First-principles data

Formula & Space group & System & Theory & Result \\
\hline
W3MoSe2S6 & P3m1 & at 600 K & r2SCAN+rVV10 & median speed of heat-carrying phonons along the highest-κ direction 2.5 km/s; τ_median of heat carriers along the axis of largest κ 28 ps \\
plumbous oxide & Pmn2_1, #31 & for T = 300 K & r2SCAN+rVV10 & median phonon MFP for thermal transport 12 nm; median group velocity of heat-carrying phonons 1.8 km/s; median lifetime of heat-carrying phonons 6.9 ps \\